{"compound": "La3MgAl", "space_group": "Cmcm", "method": "r²SCAN", "absolute value of the nuclear quadrupole coupling constant of aluminum [MHz]": 0.975, "highest Al NQR frequency [MHz]": 0.283}
{"compound": "BaAsF", "space_group": "C2/m", "method": "r2SCAN+rVV10", "absorption cross section per unit volume of a small sphere in water from 400 to 700 nm [μm²/μm³]": 16, "absorption cross section per unit volume of a small sphere in water from 700 to 1350 nm [μm²/μm³]": 3.7}
{"compound": "AgIn5 intermetallic", "space_group": "P4/mmm", "method": "r²SCAN", "volume [A^3/atom]": 24.3}
{"compound": "Y2Au8Ga intermetallic", "space_group": "Immm", "method": "r²SCAN", "reflectance at 450 nm [%]": 57, "reflectance at 550 nm [%]": 63, "reflectance at 633 nm [%]": 65, "reflectance at 650 nm [%]": 65}